Simulation summary

According to a mean-field microkinetic model on r2SCAN+rVV10//rev-vdW-DF2 (worse than guessing on published processes), Ni(PF3)4/AlH(CH3)2 thermal ALD of Ni2Al3 (Ni(PF3)4 dosed first) on Al-terminated Ni2Al3(10-11) (doses: 10 Pa for 2 s then 100 Pa for 10 s, with 5 s purges) (remark: this model missed its lab check; the cycles deposit an excess of the co-reactant's metal, with solid C favoured; the co-reactant alone keeps depositing its own metal) has a net number of Al atoms deposited per unit area per cycle at 200 °C of 3100 atoms/nm², a net number of Ni atoms deposited per unit area per cycle at 200 °C of 0.00 atoms/nm², a net number of Al atoms deposited per unit area per cycle at 300 °C of 170000 atoms/nm², a net number of Ni atoms deposited per unit area per cycle at 300 °C of 0.00 atoms/nm², a net number of Al atoms deposited per unit area per cycle at 400 °C of 1.9e+06 atoms/nm² and a net number of Ni atoms deposited per unit area per cycle at 400 °C of 0.00 atoms/nm².

At the level of a mean-field microkinetic model on rev-vdW-DF2 (worse than guessing on published processes), thermal ALD of NiAl on Al/Ni-terminated NiAl(110) from Ni(Me-amd)2, then Al(N(CH3)2)3, then H2 (doses: 10 Pa for 2 s then 100 Pa for 10 s then 100 Pa for 10 s, with 5 s purges, Me-amd: N,N'-dimethylacetamidinate) (remark: this model missed its lab check; growth from the precursor alone may be false; the precursor already loosens a ligand as it lands; the model has no sink for the precursor's carbon, so any that stays limits growth; self-limited growth, off the film's composition, with solid C favoured; growth that counts as self-limited may still rise with the dose) shows a net number of Al atoms deposited per unit area per cycle at 100 °C of 0.0071 atoms/nm².

At the level of a mean-field microkinetic model on RPBE//rev-vdW-DF2 (worse than guessing on published processes), thermal ALD of CuAl on Al/Cu-terminated η2-CuAl(001) (axes b < c < a) from [CuCl]3, then Al(C2H5)3 (doses: 10 Pa for 2 s then 100 Pa for 10 s, with 5 s purges) (remark: this model missed its lab check; growth may be false or begin too cold, as the functionals may put it too far downhill; growth from the precursor alone may be false; saturation is unsure, as dense layers rebuild the surface; unlimited, CVD-like growth from an endless supply of gas, off the film's composition; the amount may depend on the film's assumed reach; the co-reactant alone keeps depositing its own metal) shows a net number of Al atoms deposited per unit area per cycle at 400 °C of 64 atoms/nm² and a net number of Cu atoms deposited per unit area per cycle at 400 °C of 41 atoms/nm².

At the level of a mean-field microkinetic model on rev-vdW-DF2 (worse than guessing on published processes), thermal ALD of CuAl2 on Al/Cu-terminated θ-CuAl2(101) from [Cu(Me-amd)]2, then AlI3, then H2 (doses: 10 Pa for 2 s then 100 Pa for 10 s then 100 Pa for 10 s, with 5 s purges, Me-amd: N,N'-dimethylacetamidinate) (remark: this model missed its lab check; growth from the precursor alone may be false; the precursor already loosens a ligand as it lands; the model has no sink for the precursor's carbon, so any that stays limits growth; saturation is unsure, as dense layers rebuild the surface; by-products leave only because the model's crowding weakens their binding; self-limited growth, off the film's composition, with solid C favoured) shows a net number of Al atoms deposited per unit area per cycle at 400 °C of 0.00 atoms/nm² and a net number of Cu atoms deposited per unit area per cycle at 400 °C of 14 atoms/nm².

According to a mean-field microkinetic model on RPBE//rev-vdW-DF2 (worse than guessing on published processes), thermal RuAl ALD (substrate: Al/Ru-terminated RuAl(110), first pulse: RuH2(PF3)4, second pulse: Al(CH3CH(CH2)CH3)3) (doses: 10 Pa for 2 s then 100 Pa for 10 s, with 5 s purges) (remark: this model missed its lab check; growth from the precursor alone may be false; no growth of RuAl; that may be false, as this functional puts deposition too far uphill) has a net number of Al atoms deposited per unit area per cycle at 100 °C of 0.00 atoms/nm² and a net number of Ru atoms deposited per unit area per cycle at 100 °C of 0.00 atoms/nm².